Computed values

- TeO3 in R-3c, at 2 GPa: PBEsol bulk elastic modulus 109 GPa
- tetragonal ordered Ga0.2Al0.8As in I-4m2: PET-OMAD-S (machine-learned potential) bulk elastic modulus 67 GPa
- tetragonal Y2AuZn in P4/mmm: PBEsol bulk elastic modulus 80 GPa
- trigonal Cs2LiRhBr6 in P-3m1: PBEsol bulk elastic modulus 11 GPa
- tetragonal gallium niobate in I-4m2: PET-OMat-S+D3(BJ) (machine-learned potential) bulk elastic modulus 170 GPa
- triclinic Cs2Au2HfSe3S in P1: PBEsol bulk elastic modulus 29 GPa
- tetragonal magnesium germanide in P4/nmm: r²SCAN bulk elastic modulus 56 GPa; vs measured: Mg2Ge (Fm-3m): bulk modulus = 54.6 GPa (Voigt average from measured stiffnesses)
- trigonal SnGe7Si4 in P3m1: PET-MAD-S 1.6 (machine-learned potential) bulk elastic modulus 68 GPa